Crystal	Space group	Case	Theory	Displacement of B from the lattice site [Å]
zinc-blende carborundum	-	boron substituting for silicon, q = -1	r2SCAN meta-GGA	0.00
cubic magnesium monoxide	Fm-3m, No. 225	boron substituting for oxygen, net charge +3, off-centre B in the optimised geometry, akin to an interstitial with an adjacent vacancy	r2SCAN meta-GGA	1.81
germanium-I	-	boron at a substitutional site, q = -1	r2SCAN meta-GGA	0.01
zinc-blende ZnSe	F-43m, No. 216	boron substituting for zinc, q = +1	r2SCAN meta-GGA	0.00
zinc-blende GeSi	F-43m, No. 216	boron substituting for silicon, ordered host, defect in charge state -1	r2SCAN meta-GGA	0.00